First-principles data

DFT-LDA gives HfTiNbN3 in I4mm (remark: doubtful: it includes the strain energy of another functional's geometry) an E_form of -1.92 eV atom⁻¹.
GGA-PBEsol predicts that HfV₂AlIn₃ in Fmm2 has an E_form of 0.00 eV atom⁻¹.
MACE-MPA-0 (machine-learned potential) predicts that NbNiCu2 in P4mm (remark: doubtful: it relaxed to a cell whose proportions differ from the given one's by over 8%) has an E_form of -0.02 eV atom⁻¹.
HSE06 hybrid DFT predicts that W2Pt in I4/mcm has an E_form of 0.12 eV atom⁻¹.